Simulation summary

LAK on r²SCAN geometries gives cubic SrTiO3:Y (Pm-3m) with Y_Sr on 3.7% of Sr sites, 6.2×10²⁰ cm⁻³ (periodic array of neutral dopants, at the undoped r2SCAN lattice, no spin-orbit coupling) (remark: not checked against measurements) a theoretical band gap of the undoped host of 2.488 eV.